compound	space group	theory	result
Mo3WO8F8	Imm2	r2SCAN+rVV10	mean Mo–neighbor distance (6 nearest neighbors) 1.927 Å
Nb3MoAs6	Cm	r²SCAN	mean Mo–neighbor distance (6 nearest neighbors) 2.572 Å; mean Nb–neighbor distance (6 nearest neighbors) 2.625 Å